Computed values

At the DD-PBE0 level, Mg3P2 (C2/m) shows a calculated lowest direct bandgap of 2.364 eV. Experiment gives Mg3P2 (Ia-3) a band gap of 1.6 eV (approximate value).
At the rVV10 level, C4H6AuF6N2P (Pa-3) (under uniaxial strain of -1% in the [110] direction) shows an electron effective mass of 1.76 m₀.
At the PBEsol+SOC level, TiCo4Ge3 (I4/mmm) shows a calculated band gap of 0.00 eV.
At the MACE-MPA-0 (machine-learned potential) level, Co3Al2 (R-3m) (under uniaxial strain of -1.6% in the [0001] direction) shows an atomic volume of 12.6 Å3/atom.
At the DFT (PBEsol) level, Co5Al (P-62m) shows a ΔHf of -0.13 eV per atom.
According to r2SCAN meta-GGA, CdRhTe (F-43m) has a ΔHf of -0.24 eV per atom.
At the DFT (PBEsol) level, LiZrIrSn (F-43m) shows a crystallographic density Dx of 10.28 g/cc, a nearest-neighbor distance averaged over all atoms of 2.779 angstrom, a unit-cell edge length a of 6.418 angstrom and an average Zr-site bond length (8 nearest neighbors) of 2.779 angstrom.
At the SevenNet-l3i5 (machine-learned potential) level, NaBe4P3 (R-3m) shows an elastic stiffness constant C44 of 30.08 GPa, a Poisson's ratio (Voigt–Reuss–Hill average) of 0.289, a polycrystalline longitudinal sound velocity of 8.115 km/s, a speed of sound (shear waves, polycrystal) of 4.422 km/s and an elastic Debye temperature θD of 602.7 K.
At the HSE06 hybrid DFT level, HgTe (P6_3/mmc) (pressurized to 0.5 GPa) (remark: doubtful: it relaxed to a cell whose proportions differ from the given one's by over 8%) shows a calculated band gap of 0.00 eV. Measurements on HgTe (phase not stated) at ambient pressure find a band gap of 0.0 eV (zero-gap material).
At the mBEEF level, AuAl (P2_1/m) shows an electronic density of states near the Fermi level (within about 0.2 eV) of 0.225 states/eV per atom.
According to TM, Ti3AlC2 MAX phase has an atomic volume of 12.6 Å3/atom.
According to PET-OMat-S (machine-learned potential), Ti2FeN (P6_3/mmc) has an elastic stiffness constant C44 of 36.70 GPa, a Poisson's ratio (Voigt–Reuss–Hill average) of 0.303, a polycrystalline longitudinal sound velocity of 6.312 km/s, a speed of sound (shear waves, polycrystal) of 3.356 km/s and an elastic Debye temperature θD of 490.1 K.
At the r2SCAN meta-GGA level, HfTi3Ge2 (P-3m1) shows an atomic volume of 16.5 Å3/atom.
According to MACE-MPA-0 (machine-learned potential), Ti2ZnGa3 (Cmmm) (-0.5% uniaxial strain along [100]) has a total energy per atom referenced to zero strain of 0.154 meV per atom and a σ_uniaxial (tensile > 0) of -0.635 GPa.
According to DFT-LDA, Ir2Co2PtAl5 (C2/m) (remark: doubtful: it includes the strain energy of another functional's geometry) has a ΔHf of -0.84 eV per atom.
At the rVV10 level, Hf2TiV2Se10 (P-3m1) shows a wavenumber of the lowest-lying optical phonon at the Brillouin zone centre (negative if imaginary) of 14.03 cm^-1.
According to DFT (PBEsol), K3SeO4F (I4/mcm) (under +0.75% shear between [100] and [001]) has a total energy per atom referenced to zero strain of 0.083 meV per atom and a shearing stress of 0.172 GPa.
At the HSEsol level, Zr3GeP (Cmcm) shows an electronic density of states near the Fermi level (within about 0.2 eV) of 0.476 states/eV per atom.
According to PET-MAD-S 1.6 (machine-learned potential), Hg3Cd3SSe5 (P3m1) has an atomic volume of 28.7 Å3/atom.
At the MACE-MPA-0 (machine-learned potential) level, ZrTiFe7 (Cm) shows a wavenumber of the lowest-lying optical phonon at the Brillouin zone centre (negative if imaginary) of 90.24 cm^-1.
At the DFT (PBEsol) level, Mn2Ni5Co (P3m1) shows a ΔHf of 0.02 eV per atom.
According to DFT (PBEsol), Rh2Pd2SbAs (P4mm) has an atomic volume of 16.2 Å3/atom.
According to MACE-MPA-0 (machine-learned potential), HfZrZnCuSn4 (Pmm2) has a wavenumber of the lowest-lying optical phonon at the Brillouin zone centre (negative if imaginary) of 38.19 cm^-1.
According to r2SCAN meta-GGA, Cd2Zn3S2Se3 (Imm2) has an atomic volume of 23.7 Å3/atom.